Q: What does HSE06 give for SrMg3GeN4 in Cm?
A: The calculated band gap is 2.42 eV.

Q: What does r2SCAN+rVV10 give for Ba2Ni2Ga in R-3m?
A: The B0 is 28 GPa.

Task: estimate the r2SCAN result for Pd6Cu5As in Immm.
Answer: spectral reflectance R(λ) at 450 nm 53 %, spectral reflectance R(λ) at 550 nm 59 %, spectral reflectance R(λ) at 633 nm 62 % and spectral reflectance R(λ) at 650 nm 63 %

Q: What does r2SCAN+rVV10 give for Ba2ScAg3Sb4 in P-4m2?
A: The Ba 5p PDOS per atom integrated over occupied states is 6.0, the DOS-weighted average of E − EF over occupied Ba 5p states is -14.44 eV, the Sc 3d PDOS per atom integrated over occupied states is 1.9, the DOS-weighted average of E − EF over occupied Sc 3d states is -2.18 eV, the Ag 4d PDOS per atom integrated over occupied states is 9.8 and the DOS-weighted average of E − EF over occupied Ag 4d states is -5.51 eV.

Q: What does r2SCAN give for NbNi9Si2 in P4/mmm?
A: The density of electronic states at εF is 0.33 per eV per atom.

Q: What does r2SCAN give for PdAl3 in P21/m?
A: The C44 is 73.6 GPa, the C55 is 11.2 GPa, the C66 is 69.9 GPa, the C15 is 1.0 GPa, the C25 is -1.8 GPa and the C35 is -3.2 GPa.

Q: What does r2SCAN+rVV10 give for C10H9Cl3IO4S4 in P-1?
A: The hull distance is 519 meV atom⁻¹, the cohesive energy is 4.12 eV atom⁻¹, the D_calc is 2.20 g/cm³ and the energy of formation including the spin-orbit interaction is -0.016 eV atom⁻¹.

Q: What does r2SCAN give for La2NiGa2 in C2/m?
A: The width of the hyperbolic region is 0.00 eV and the mean imaginary dielectric constant ε₂ due to interband transitions at wavelengths of 800 to 2500 nm is 39.

Q: What does r2SCAN shifted to the HSE06 gap give for Ca3CoN3 in P63/m?
A: The calculated absorption edge offset above Eg is 0.07 eV, the threshold energy for direct absorption of 10 per micrometer is 2.19 eV, the direct contribution to the absorption coefficient at 589 nm is 0.00 per μm and the ideal solar cell efficiency for a 0.5 μm thick absorber with direct absorption only is 19.4 %.

Task: estimate the r2SCAN+rVV10 result for CuBi in Pmma.
Answer: volume-normalised absorption cross-section of a small spherical particle in water over 400–700 nm 12 μm²/μm³ and volume-normalised absorption cross-section of a small spherical particle in water over 700–1350 nm 3.8 μm²/μm³

Q: What does r2SCAN+rVV10 give for Fr2InGaCl6 in Fm-3m?
A: The EFG Vzz (Fr) is 0.00 ×10²¹ V/m², the EFG Vzz (In) is 0.00 ×10²¹ V/m², the EFG Vzz (Ga) is 0.00 ×10²¹ V/m², the EFG Vzz (Cl) is 12.8 ×10²¹ V/m², the asymmetry parameter of the electric field gradient at Cl is 0.00 and the magnitude of e²qQ/h at the Cl site is 25.3 MHz.

Q: What does r2SCAN give for Pd5AuAs2 in Immm?
A: The C11 is 159 GPa, the C12 is 131 GPa, the C13 is 125 GPa, the C22 is 167 GPa, the C23 is 139 GPa and the C33 is 197 GPa.